Calculated properties

We ran a learned potential, on slabs that it relaxed and DFT didn't on Rh4In3Li2NaF24 [R-3] and found that its area-weighted surface energy of the Wulff shape (MLIP-relaxed slabs, no DFT relaxation) is 0.71 J/m^2, its surface area share of the dominant form in the equilibrium morphology (slabs relaxed by ML potential, not DFT) is 45 %, its Wulff shape flatness (MLIP-relaxed slabs, no DFT relaxation) is 1.97, its elongation of the Wulff polyhedron based on surface slabs relaxed by a machine-learned force field instead of DFT is 1 and its Wulff shape sphericity (MLIP-relaxed slabs, no DFT relaxation) is 0.85.